Computed values

formula & space group & case & functional & result \\
\hline
Au$_{10}$In$_{3}$ & P6$_{3}$/m & - & DFT (r2SCAN) & elastic shear modulus 18 GPa; modulus of elasticity in tension 52 GPa \\
Ag$_{8}$Hg$_{8}$MnSb$_{7}$Se$_{16}$ & P1 & - & r²SCAN+rVV10 & compression modulus 22 GPa \\
B$_{2}$Ru$_{5}$SiZr$_{2}$ & P4/mbm & (001) surface & DFT (r2SCAN) & surface energy γ 3.0 J/m2 \\
TiCrC2 & P63/mmc & - & r²SCAN+rVV10 & E$_{form}$ -0.5 eV per atom \\